compound; space group; case; theory; work function φ [eV]
Sn₃S₂; P2₁/m, no. 11; 2D form, 1L; vdW-DF-cx; 4.5